DFT (r2SCAN) gives Ge2 In2 S1 Te4 [Cm] (at 4 GPa) a longest distance from S to its first shell of neighbours of 2.903 Å and a change in volume of -12.97 %. rev-vdW-DF2 gives tin(II) sulfide [Imm2] a longest distance from S to its first shell of neighbours of 2.953 Å. DFT (r2SCAN) gives Cu1 S1 Sc1 Te1 [Pmm2] (-3% uniaxial strain along [001]) a longest distance from S to its first shell of neighbours of 2.448 Å. DFT (PBEsol) predicts that Cd2 S7 Se1 Zn6 [Cm] (-0.75% biaxial strain in the (010) plane) has a longest distance from S to its first shell of neighbours of 2.508 Å and a strain normal to the (010) plane of 0.724 %. r²SCAN+D3(BJ) gives Mo1 S8 Ta2 W1 [Pmm2] (-2% biaxial strain in the (010) plane) a longest distance from S to its first shell of neighbours of 2.446 Å and a strain normal to the (010) plane of 0.477 %. DFT (PBE) gives copper disulphide [Pnnm] a longest distance from S to its first shell of neighbours of 2.034 Å. DFT (PBEsol) gives B2 Nb2 O7 S1 [Cm] (-2% biaxial strain in the (010) plane) a longest distance from S to its first shell of neighbours of 1.859 Å and a strain normal to the (010) plane of 0.783 %. DFT (PBEsol) predicts that LiFeS2 [C2/m] (+1.5% biaxial strain in the (001) plane) has a longest distance from S to its first shell of neighbours of 2.555 Å and a strain normal to the (001) plane of -1.215 %. rev-vdW-DF2 gives Pb8SSe7 [Amm2] a longest distance from S to its first shell of neighbours of 3.166 Å. r²SCAN+D3(BJ) predicts that NbWS4 [Cm] (-1% biaxial strain in the (100) plane) has a longest distance from S to its first shell of neighbours of 2.462 Å and a strain normal to the (100) plane of 0.303 %. DFT (r2SCAN) gives C2 N2 S2 Sr1 [C2/c] (-3% biaxial strain in the (001) plane) a longest distance from S to its first shell of neighbours of 1.616 Å and a strain normal to the (001) plane of 2.066 %. rev-vdW-DF2 gives Ge4 S1 Se3 [Pm] (-2.4% biaxial strain in the (001) plane) a longest distance from S to its first shell of neighbours of 2.482 Å and a strain normal to the (001) plane of 0.755 %. DFT (PBE) predicts that Pb2Sn4S3Se3 [Pm] (-1.5% uniaxial strain along [001]) (remark: doubtful) has a longest distance from S to its first shell of neighbours of 3.151 Å. DFT (PBEsol) predicts that Cu2 S4 Sn1 Tl2 [Ibam] (+1.2% biaxial strain in the (100) plane) has a longest distance from S to its first shell of neighbours of 2.469 Å and a strain normal to the (100) plane of -1.352 %. rev-vdW-DF2 gives Mo4 S1 Te7 [Cm] (+1.5% biaxial strain in the (001) plane) a longest distance from S to its first shell of neighbours of 2.460 Å and a strain normal to the (001) plane of -0.574 %. PBE+D3(BJ) gives antimony(III) sulfide [Pnma] (+1.5% uniaxial strain along [010]) a longest distance from S to its first shell of neighbours of 2.678 Å and a mean transverse strain of -0.513 %. rev-vdW-DF2 predicts that orthorhombic germanium(II) sulfide (-1% biaxial strain in the (100) plane) has a longest distance from S to its first shell of neighbours of 2.464 Å and a strain normal to the (100) plane of 0.310 %. DFT (PBE) predicts that Ga4 In4 S1 Se6 Te1 [Amm2] (-1% uniaxial strain along [010]) has a longest distance from S to its first shell of neighbours of 2.335 Å and a mean transverse strain of 0.259 %. DFT (r2SCAN) gives Cd6 Mg2 S3 Se5 [Cm] (-1% biaxial strain in the (001) plane) a longest distance from S to its first shell of neighbours of 2.571 Å and a strain normal to the (001) plane of 1.149 %. DFT (r2SCAN) gives Cd4 S1 Se1 Te2 [Pm] (-1.2% biaxial strain in the (001) plane) a longest distance from S to its first shell of neighbours of 2.615 Å and a strain normal to the (001) plane of 1.309 %. DFT (PBEsol) predicts that silver chromium disulfide [C2/m] (-2.4% biaxial strain in the (001) plane) has a longest distance from S to its first shell of neighbours of 2.342 Å. PBE+D3(BJ) gives Mo3 S8 W1 [Cm] (+1.5% uniaxial strain along [001]) a longest distance from S to its first shell of neighbours of 2.420 Å and a mean transverse strain of -0.321 %. PBE+D3(BJ) gives W3MoS8 [Imm2] (+1.5% biaxial strain in the (010) plane) a longest distance from S to its first shell of neighbours of 2.418 Å and a strain normal to the (010) plane of -0.477 %. DFT (r2SCAN) gives Cd1 Hg1 S1 Se1 [Pmm2] a longest distance from S to its first shell of neighbours of 2.586 Å.